3-atom Nb cluster on the bare TiN(100) surface, most stable structure located, not reacted with the substrate by RPBE (remark: the same calculation in r2SCAN+rVV10 missed its lab check) -> E_b/n relative to isolated adatoms (positive = attractive) 1.51 eV, single-atom removal energy, referenced to an isolated adatom on the surface 1.84 eV, formation energy per metal atom (reference: bulk metal) 2.04 eV, binding energy per atom relative to free atoms (positive = bound) 4.35 eV
Bi_3 cluster on Si(111):H with each top-layer Si atom bonded to one H, most stable structure located, not reacted with the substrate by rev-vdW-DF2 (remark: the same calculation in r2SCAN+rVV10 missed its lab check; rests on an intact structure that is metastable against reacting with the surface) -> E_b/n relative to isolated adatoms (positive = attractive) 1.68 eV, single-atom removal energy, referenced to an isolated adatom on the surface 2.23 eV
Ru_n (n = 4) on an α-cristobalite SiO₂(101) slab carrying 4.9 surface NH₂ groups/nm², most stable structure located, not reacted with the substrate by rev-vdW-DF2 (remark: the same calculation in r2SCAN+rVV10 missed its lab check; may include a change of the surface itself; an atom lies within the surface; includes the cost of raising sunken adatoms to the surface; the surface is metastable, as it has a lower form; the flat form isn't level) -> E_b/n relative to isolated adatoms (positive = attractive) 1.35 eV